r2SCAN molecular dynamics gives one impact of a neutral 25 eV Br atom on rearranged configuration of F- and NH-bearing amorphous Si3N4 (normal incidence aimed 1.77 Å from H and 1.30 Å from N, the first 0.7 Å above the top and the second at the top, slab at 0 K, host's highest atom as depth zero with negative values above it) (remark: one trajectory, not a mean; a learned potential made the glass) a projectile kinetic energy Ek at time 47.3 fs of 8.08 eV, a projectile kinetic energy Ek at time 67.6 fs of 1.62 eV, a projectile kinetic energy Ek at time 148 fs of 0.94 eV, a projectile kinetic energy Ek at time 269.7 fs of 0.54 eV, a projectile kinetic energy Ek at time 390.7 fs of 0.49 eV and a projectile kinetic energy Ek at time 470.8 fs of 0.23 eV. r2SCAN molecular dynamics predicts that one impact of a neutral 5 eV Cl atom on Cl-terminated Si(100)-(2×1) (one Cl per dimer atom) (straight down the normal, aimed 1.91 Å off the Si atom sitting 1.2 Å below the top and 0.14 Å off the Si atom sitting 2.5 Å below the top, slab at 0 K, depth measured downward from the host's highest atom, negative above) (remark: one trajectory, not a mean) has a projectile kinetic energy Ek at time 1.3 fs of 5.28 eV, a projectile kinetic energy Ek at time 13 fs of 5.27 eV, a projectile kinetic energy Ek at time 24.9 fs of 4.99 eV, a projectile kinetic energy Ek at time 37.2 fs of 4.58 eV, a projectile kinetic energy Ek at time 50 fs of 4.35 eV and a projectile kinetic energy Ek at time 62.9 fs of 4.51 eV. r2SCAN molecular dynamics predicts that one impact of a neutral 5 eV H atom on p(2×2) buckled-dimer model of the bare Si0.5Ge0.5(100) surface (0° off-normal, 0 K slab, initial line of flight 0.80 Å from Ge in the top layer and 1.81 Å from Ge at z = 1.5 Å, depth z positive into the slab from the outermost host atom) (remark: one trajectory, not a mean) has a projectile kinetic energy Ek at time 10.4 fs of 6.00 eV, a projectile kinetic energy Ek at time 12.3 fs of 5.17 eV, a projectile kinetic energy Ek at time 18.4 fs of 5.71 eV, a projectile kinetic energy Ek at time 23.8 fs of 6.04 eV, a projectile kinetic energy Ek at time 31.4 fs of 5.74 eV and a projectile kinetic energy Ek at time 37.5 fs of 4.72 eV.